DFT-HSE06 predicts that ordered Ga0.6Al0.4P0.4Sb0.6 [#119] has a calculated energy band gap of 1.0 eV. HSE06+D3 predicts that C6H4BBrO2 [#15] (-1.5% (001) biaxial strain) has an effective mass of electrons of 1.45 m₀.